{"formula": "Li4Sr3Ti2N6", "sg": "C2/m", "xc": "r2SCAN with independent particles and HSE06's gap, at long wavelengths", "static birefringence Δn (IPA)": 0.145, "n(0) (IPA)": 2.28}
{"formula": "SrPtH4", "sg": "P4/mmm", "xc": "r2SCAN with independent particles and r2SCAN's gap, at long wavelengths", "static birefringence Δn (IPA)": 1.410, "n(0) (IPA)": 2.85}
{"formula": "NaAg3Te4", "sg": "Pnma", "xc": "r2SCAN+rVV10 with independent particles and HSE06's gap, at long wavelengths", "static birefringence Δn (IPA)": 0.823, "n(0) (IPA)": 3.51}
{"formula": "Hg3Sb2O2F8", "sg": "P-1", "xc": "r2SCAN+rVV10 with independent particles and HSE06's gap, at long wavelengths", "static birefringence Δn (IPA)": 1.028, "n(0) (IPA)": 2.18}
{"formula": "RbNbB2O6", "sg": "Pmn21", "xc": "r2SCAN with independent particles and HSE06's gap, at long wavelengths", "static birefringence Δn (IPA)": 0.027, "n(0) (IPA)": 1.76, "experiment": "RbNbB2O6 (phase not stated): refractive index 1.757 (at 589 nm, least principal value)"}
{"formula": "SiC", "sg": "P63/mmc", "xc": "r2SCAN+rVV10 with independent particles and HSE06's gap, at long wavelengths", "static birefringence Δn (IPA)": 0.705, "n(0) (IPA)": 2.69, "experiment": "SiC (phase not stated): size of the birefringence 0.043 (visible); SiC (β): refractive index 2.63 (red light)"}
{"formula": "chalcopyrite AgAlS2", "sg": "I-42d", "xc": "r2SCAN with independent particles and HSE06's gap, at long wavelengths", "static birefringence Δn (IPA)": 0.058, "n(0) (IPA)": 2.27, "experiment": "refractive index 2.3 (chalcopyrite)"}
{"formula": "Na14F13", "sg": "Fm-3m", "xc": "r2SCAN with independent particles and HSE06's gap, at long wavelengths", "static birefringence Δn (IPA)": 0.000}
{"formula": "Li3LaSb2", "sg": "P-3m1", "xc": "r2SCAN with independent particles and G0W0's gap, at long wavelengths", "static birefringence Δn (IPA)": 0.038, "n(0) (IPA)": 3.51}
{"formula": "Cs2InBiH2", "sg": "Imm2", "xc": "r2SCAN+rVV10 with independent particles and r2SCAN+rVV10's gap, at long wavelengths", "static birefringence Δn (IPA)": 0.611, "n(0) (IPA)": 2.64}
{"formula": "Hg3TiMoO2F8", "sg": "P21", "xc": "r2SCAN with independent particles and HSE06's gap, at long wavelengths", "static birefringence Δn (IPA)": 0.419, "n(0) (IPA)": 2.00}
{"formula": "Rb3Sn2Br9", "sg": "P3m1", "xc": "r2SCAN+rVV10 with independent particles and HSE06's gap, at long wavelengths", "static birefringence Δn (IPA)": 0.099, "n(0) (IPA)": 2.32}
{"formula": "SrHgTeS", "sg": "Cmc21", "xc": "r2SCAN with independent particles and vdW-DF-cx's gap, at long wavelengths", "static birefringence Δn (IPA)": 0.311, "n(0) (IPA)": 3.15}
{"formula": "Ca2P2Se6", "sg": "P21/c", "xc": "r2SCAN with independent particles and HSE06's gap, at long wavelengths", "static birefringence Δn (IPA)": 0.081, "n(0) (IPA)": 2.50}
{"formula": "AlWO4", "sg": "C2/m", "xc": "r2SCAN+rVV10 with independent particles and HSE06's gap, at long wavelengths", "static birefringence Δn (IPA)": 0.435, "n(0) (IPA)": 2.32}
{"formula": "Hg8Sb3O4F15", "sg": "P1", "xc": "r2SCAN with independent particles and HSE06's gap, at long wavelengths", "static birefringence Δn (IPA)": 0.393, "n(0) (IPA)": 1.81}